Computed values

According to RPBE//rev-vdW-DF2, H on NiSi2(111), Si-terminated and precovered with 13.0 Si adatoms/nm² (surface cell area 1.15 nm²) (remark: the same calculation in rev-vdW-DF2 missed its lab check on clean surfaces) has a ΔE_form, H2(g) reference of -0.26 eV and a shift in adsorption energy vs. the clean surface (positive if weaker) of -0.04 eV.

According to rev-vdW-DF2, additional Al adatom on Mo(110) already carrying 14.3 Al atoms/nm² (surface cell area 1.75 nm²) has a shortest adsorbate-surface Al-Al bond length of 2.59 Å.

At the PBEsol level, IrAl3 [P63/mmc] (Na3As-type, uniaxial tension along [0001], other stress components relaxed) (remark: not checked against measurements) shows an engineering strain corresponding to the ideal tensile strength of 15 %.

According to ωB97M-V/SMD//B3LYP-D4, the fourth intermediate in the aqueous cleavage of the Si-N bond of SiF2-NH in the ring SiF2NH(SiH2NH)3 (a cluster model of silicon nitride) by F⁻ (3 further explicit waters, etchant at 1 mol/L, associative path; at this point: adduct) has a Si-N WBO (bond to leaving group) of 0.41, an IAO atomic charge at the Si centre of 1.88 e, a net atomic charge of the leaving N from IAO population analysis of -0.94 e and a bond order (Wiberg) of the new Si–O linkage of 0.53.